Computed values

La2Pd2O7 (#227); r2SCAN; ΔHf -2.0 eV atom⁻¹
Na3Sr2TaO6 (#12); PBE0; ΔHf -2.5 eV atom⁻¹
inverse spinel dizinc stannate (#74); HSE06; ΔHf -1.6 eV atom⁻¹
MgCr4S8 (#216); r2SCAN; ΔHf -1.0 eV atom⁻¹
NbW3Mo2 (#74); r2SCAN; ΔHf -0.1 eV atom⁻¹
SrCu2SiSe4 (#23); HSE06; ΔHf -0.9 eV atom⁻¹
perovskite YTiO3 (Pnma); r²SCAN+U; ΔHf -3.6 eV atom⁻¹
Cs2SbBr5 (I4mm); r²SCANh; ΔHf -1.4 eV atom⁻¹ [observed: Cs2SbBr5 (phase not stated): formation enthalpy = -264.5 kcal/mol, or -1.434 eV/atom (298 K)]
CaNi2Sn (#194); r2SCAN; ΔHf -0.3 eV atom⁻¹
ordered Hg0.75Cd0.25Te (#215); HSEsol; ΔHf -0.3 eV atom⁻¹
BT2 (#5); HSE06; ΔHf -3.2 eV atom⁻¹
Li2SrBr4 (#12); r²SCAN+rVV10; ΔHf -2.0 eV atom⁻¹